Calculated properties

According to r2SCAN+SOC, a neutral Sc vacancy (14-fold site) in Sc3Pd4Ag [R-3m] (32-atom cell, from the pure elements) (remark: doubtful) has a formation energy of 2.65 eV. According to HSEsol, InSbGeTe4 [R3m, No. 160] has a calculated minimum direct band gap of 0.991 eV. At the DFT-HSE06 level, Ca6VO8 [Fm-3m] shows a net magnetic moment μ of 0.07 μ_B/atom. According to DFT (LDA), CrAs2 (chromium diarsenide) [Pnn2, No. 34] has a maximum spin magnetic moment on a single atom of 2.722 μB. At the HISS level, the (010) facet of TiRu6Al5 [Cmmm, No. 65] (film thickness 19.0 Å) shows an electronic DOS in a window of about ±0.2 eV centered on the Fermi energy of 0.426 states/eV per atom. At the AM05 level, TaW2MoP4 [P3m1, No. 156] shows an electronic DOS in a window of about ±0.4 eV centered on the Fermi energy of 0.411 states/eV per atom. According to HISS, a Co_{Ir} center in LiSr3IrO6 [R-3c, No. 167] (1 in every 4 substituted) has a net μ_spin per cell of 8 μB and a maximum spin magnetic moment on a single atom of 1.537 μB. According to DFT (LDA), an O_{i}^{0} center in TlNiGaF6 [P312, No. 149] (27-atom cell, chemical potentials of the pure elements) (remark: doubtful: it includes the strain energy of another functional's geometry) has a formation energy of 1.57 eV. At the HISS level, the (100) facet of PdCrO4 [I4_1md, No. 109] (film thickness 9.5 Å) (remark: doubtful) shows an electron affinity (EA) of 6.35 eV. According to SevenNet-0 (machine-learned potential), the (100) facet of Rb2AsOF5 [I4mm, No. 107] (film thickness 8.9 Å) has a surface formation energy of 0.15 J m⁻². At the HSE12s level, the (110) facet of PdAg4Zn5 [P4/mmm, No. 123] (film thickness 8.8 Å) (remark: doubtful: it includes the strain energy of another functional's geometry) shows a surface formation energy of 0.95 J m⁻². At the DFT-r2SCAN level, the (100) surface of RaMnSbF [P4/nmm] (4.5 Å film) (remark: not the ground state) shows an electronic DOS in a window of about ±0.2 eV centered on the Fermi energy of 0.176 states/eV per atom, a spin polarisation near the Fermi level of 16.19 % and a maximum spin magnetic moment on a single atom of 3.721 μB. At the DFT-HSE06 level, Ba2CdZnO2S2 [P3m1] shows a formation energy of -1.84 eV/atom. At the DFT-r2SCAN level, the (100) surface of Nb6MoCr [I4/mmm] (9.0 Å film) (remark: doubtful: the cells may be in different spin or electronic states, so their differences needn't come from the stated change) shows a workfunction of 4.47 eV. According to WC, Cs2Sr4BiSbO10 [C2/m, No. 12] has a ΔE_mix vs. Immm CsSr2BiO5 and Immm CsSr2SbO5 of 0.294 meV atom⁻¹. At the MEAM (force field) level, the (111) surface of CoPt3 [Pm-3m] (4.4 Å film) shows a surface formation energy of 1.83 J m⁻². According to DFT-r2SCAN, Ti10Ga6N [P-31m] has a lattice constant a of 7.563 Å and a c lattice constant of 5.259 Å. According to SevenNet-0 (machine-learned potential), V12AlGaN2 [R-3] has a formation energy of -0.43 eV/atom. According to DFT-r2SCAN, a Co_{Zn} center in zinc metagermanate ilmenite (1 in every 8 substituted) has a lattice constant a of 4.966 Å, a c lattice constant of 13.85 Å, a mean distance between the dopant and its 3 nearest neighbours of 2.015 Å and a relative change in mean atomic volume of -0.040 %. At the DFT-r2SCAN level, the (010) facet of YHOS [P2_1/m, No. 11] (film thickness 3.9 Å) shows a surface formation energy of 0.63 J m⁻². At the DFT-HSE06 level, the (010) surface of Ag2HgSiS3Se [Cm] (7.9 Å film) shows a calculated minimum direct band gap of 2.543 eV. According to DFT (LDA), YInGa2Al2N6 [C2, No. 5] has a hole effective mass m_h* harmonically averaged over directions of 1.161 mₑ. At the DFT (LDA) level, Mg9AgIn2 [P4/mmm, No. 123] shows an electronic DOS in a window of about ±0.4 eV centered on the Fermi energy of 0.391 states/eV per atom. At the DFT-PBEsol level, the (11-20) facet of ilmenite-type zinc metasilicate [R-3, No. 148] (film thickness 7.1 Å) shows an ionization potential (IP) of 7.11 eV. At the DFT-PBEsol level, TiTe4 [P4/mcc] shows a volume per atom of 27.7 Å³/atom. At the DFT-r2SCAN level, the (100) facet of SrNi2Ga2 [P4/nmm, No. 129] (film thickness 6.3 Å) shows a workfunction of 3.52 eV. According to optB88-vdW, a Vac_{Ga}^{0} center (site 5 of 5) in Ga5Al2P7 [R3m, No. 160] (42-atom cell, chemical potentials of the pure elements) (remark: doubtful: it includes the strain energy of another functional's geometry) has a formation energy of 3.85 eV. At the DFT-r2SCAN level, tin-site vanadium in stannite Cu2HgSnS4 (1 in every 4 substituted) shows a lattice constant a of 5.567 Å, a c lattice constant of 10.80 Å, a mean distance between the dopant and its 4 nearest neighbours of 2.255 Å and a relative change in mean atomic volume of -1.946 %. At the DFT-PBEsol level, In substituting for Hg (site 2 of 3) in CdHg3Te4 [R3m] (1 in 12) (remark: doubtful) shows an energy of substitution of 0.04 eV. At the DFT-HSE06 level, a Ge_{As} center in Sr2SbSnAs [P-1, No. 2] (1 in every 6 substituted) shows a calculated maximum bandgap in the neighbourhood of the Fermi energy of 0.407 eV, a calculated HOMO-LUMO energy gap ΔE_HL of 0.407 eV, a net μ_spin per cell of 1 μB and a maximum spin magnetic moment on a single atom of 0.178 μB. At the DFT-HSE06 level, a neutral Ag vacancy (site 1 of 2) in MgAg6Bi [P-6m2] (24-atom cell) shows an electronic DOS in a window of about ±0.4 eV centered on the Fermi energy of 0.298 states/eV per atom. According to DFT-PBEsol, Pt8Ag [P-31m] has a second-order elastic constant C33 of 398.6 GPa, a second-order elastic constant C44 of 64.69 GPa, an isotropic Poisson ratio (VRH) of 0.372, a longitudinal acoustic velocity (polycrystalline average) of 4.250 km s⁻¹, a v_t (polycrystal) of 1.921 km s⁻¹ and an elastic-constant Debye temperature T_D of 260.6 K.